Computed values

Task: estimate the optPBE-vdW result for Cd2HgSe3 (space group Cc).
Answer: frequency of the lowest Γ-point optical mode (negative values denote imaginary frequencies) 21.15 cm-1

Task: estimate the HSE06 result for CrLi2O2 (space group P-3m1) (remark: not the ground state).
Answer: net spin moment 0.6 μB/atom

Task: estimate the HSE06 result for Sr2CrNbO6 (space group C2/m) (+3% uniaxial strain along [010]) (remark: not the ground state).
Answer: longest Sr–neighbour distance in the first coordination sphere 2.928 Å and mean transverse strain ε_trans -0.678 %

Q: What does HISS give for TiTa4 (space group R-3m) (-3.6% biaxial strain in the (0001) plane)?
A: The volume per atom is 17 Å³ per atom.

Q: What does SCAN+rVV10 give for FeCrV4 (space group P4/mmm)?
A: The calculated E_gap is 0.0 eV.

Q: What does AM05 give for ScAu4Zn3 (space group P4/mmm) (on the lattice of TiAu4Zn3)?
A: The DOS near EF (about ±0.2 eV) is 0.327 states/eV per atom.

Q: What does r2SCAN-L give for Au5Ta (space group C2/m) (+3% isotropic strain within the (001) plane)?
A: The DOS near EF (about ±0.2 eV) is 0.522 states/eV per atom, the strain-induced change in total energy is 15.06 meV/atom and the mean in-plane normal stress in the tension-positive convention is 4.336 GPa.

Q: What does r²SCAN give for Co2NbB2 (space group Fmmm)?
A: The lattice parameter a is 4.755 Å, the unit-cell edge length b is 4.758 Å, the length of lattice vector c is 8.439 Å, the calculated density is 8.085 g cm⁻³, the mean nearest-neighbour (NN) spacing is 2.074 Å and the average bond length from Nb to its 16 closest atoms is 2.625 Å.